* H6NaO14S2V3 (R-3m): r2SCAN+U (remark: the magnetic order is undecided) net magnetization 0.23 μB per atom
* In7Ni3 (Im-3m): r²SCAN net magnetization 0.00 μB per atom
* Al2Ti5N3 (R-3m): r²SCAN volume per atom 12.3 Å3/atom
* N2ScZr (R-3m): r²SCAN theoretical density 5.82 g/cm^3, energy above the convex hull of competing phases 11 meV/atom, cohesive energy (E_coh) 6.91 eV per atom, total density of states (TDOS) at EF 0.24 per eV per atom
* AlGe3Ni4 (Cm): r²SCAN theoretical density 7.57 g/cm^3, energy above the convex hull of competing phases 51 meV/atom, cohesive energy (E_coh) 4.55 eV per atom, total density of states (TDOS) at EF 0.46 per eV per atom
* PtGe2 (Pnnm): r2SCAN, from the Fermi surface mean plasma energy ħω_p 4.28 eV
* As2CsFe2 (I4/mmm): r²SCAN volume per atom 24.3 Å3/atom
* GdFeO3-type O3TiY: Boltzmann equation in r2SCAN+U (remark: without scattering by spins) lattice thermal conductivity anisotropy κ_max/κ_min at room temperature (r2SCAN+U, BTE) 1.09, lattice thermal conductivity along the least conductive direction at room temperature (BTE, r2SCAN+U) 5.83 W/(m K), average lattice thermal conductivity at room temperature (r2SCAN+U) 6.03 W/(m K)